{"compound": "Y₃ScPt₄Ag₄", "space_group": "Cm, No. 8", "method": "PET-MAD-S 1.6 (machine-learned potential)", "remark": "doubtful", "energy of mixing ΔE_mix (reference states: YPtAg and ScPtAg, both in space group Cmcm) [meV/atom]": 11.79}